Calculated properties

Task: estimate the r2SCAN+rVV10 with HSE06 band edges result for AcCl$_3$(11$\bar{2}$0) [P6$_3$/m] with an YF$_3$(010) [Pnma] overlayer.
Answer: VBO (film − the substrate) -2.55 eV and CBO (film − the substrate) 1.48 eV